Calculated properties

We ran HLE17 on SmSI [No. 166] and found that its net magnetization is 1.67 μ_B/atom.
When TiGd3O [No. 115] (at the lattice parameters of Gd3ZrO) is calculated with DFT-PBEsol (remark: doubtful), the net magnetization is 0.00 μ_B/atom.
When CrNi6Sb [P4/mmm] (-1.6% uniaxial strain along [110]) is calculated with DFT (r2SCAN), the net magnetization is 0.35 μ_B/atom.
We ran DFT (r2SCAN) on Fe2Co3PtNi2 [Cmmm] and found that its net magnetization is 1.65 μ_B/atom.
We ran DFT (r2SCAN) on Mn2Co2SrO8 [No. 148] and found that its net magnetization is 0.00 μ_B/atom.
We ran DFT (LDA) on MnRhCoAl [F-43m] and found that its net magnetization is 1.00 μ_B/atom.
We ran WC on NiPd2Fe [No. 10] and found that its net magnetization is 1.10 μ_B/atom.
When FeRuO3 [No. 161] is calculated with DFT-PBEsol, the net magnetization is 0.73 μ_B/atom.
We ran OFR2 on FeUS3 [No. 63] (+2.4% [001] uniaxial strain) and found that its net magnetization is 0.40 μ_B/atom.
When Fe2LaSrO5 [No. 123] is calculated with DFT-PBEsol, the net magnetization is 0.75 μ_B/atom.
We ran DFT (r2SCAN) on Ni4Co5 [No. 139] (strained +0.75% in shear between [001] and [110]) and found that its net magnetization is 1.29 μ_B/atom.
When SnVZrSe6 [No. 156] is calculated with rev-vdW-DF2, the net magnetization is 0.12 μ_B/atom.